DFT results

| Crystal | Space group | System | Functional | Remark | Ionisation energy [eV] |
|---|---|---|---|---|---|
| rutile GeO2 | - | (110) surface plane, 9.4 Å film | GGA-PBE | - | 7.6 |
| PbSnS2 | C2/m | (100) surface, 14.4 Å film | GGA-PBE | doubtful: the k-points may have missed a band edge, or a crossing of bands | 4.2 |
| B3NP2 | #44 | (100) surface plane, 6.0 Å film | GGA-PBEsol | - | 5.6 |
| C | #227 | (110) surface plane, 12.6 Å film, hydrogen-capped | rSCAN | - | 3.1 |
| HfGeO4 | I41/a | (001) surface, 5.3 Å film | GGA-PBE | - | 7.4 |
| K2BrI | P4/mmm | (110) surface, 8.9 Å film | WC | - | 5.0 |
| WSSe | - | two-dimensional structure | rSCAN | doubtful | 6.0 |
| ordered Ga0.6Al0.4P0.8As0.2 | #8 | (010) surface plane, 5.8 Å film | HSE06@PBE | - | 5.9 |
| In5As3Sb2 | I-4m2 | (100) surface, 8.9 Å film | PBE+D4 | - | 4.6 |
| InGaPAs | Cm | (010) surface, 6.1 Å film | HSE06@PBE | - | 5.5 |
| LiCuH2 | #122 | (110) surface plane, 4.5 Å film | GGA-PBE | - | 4.2 |
| ordered GaP0.5As0.5 | #115 | (100) surface plane, 5.9 Å film | HSE06@PBE | - | 5.5 |